unsupported 6-cation-layer ZrO$_2$ (001) slab cleaved from the tetragonal P42/nmc phase, Miller indices referred to a 3.6 × 3.6 × 5.2 Å cell, 3 H$_2$O adsorbed per 26 Å² surface cell on each side; r2SCAN+rVV10 (remark: not checked against measurements; the film left that phase as it relaxed, and what it became depends on the search; some molecules are loosely bound and turn easily; sensitive to the arrangement of H); mean Bader charge of H2O bound to no cations (at the face with the lower vacuum level): 0.00 e; mean bond length of H2O bound to 1 cation (at the face with the lower vacuum level): 2.45 Å; mean Bader charge of H2O bound to 1 cation (at the face with the lower vacuum level): 0.01 e
a free-standing (100) film of 8 cation layers cut from tetragonal (P42/nmc) HfO2, indexed on a 3.6 × 3.6 × 5.2 Å cell, with 4 H2O taken up on each face per 37 Å² cell; r2SCAN+rVV10 (remark: not checked against measurements; it may have no barrier to the lower form; some molecules are loosely bound and turn easily; sensitive to the arrangement of H; only metastable); mean Bader charge of H2O bound to no cations (at the face with the higher vacuum level): 0.00 e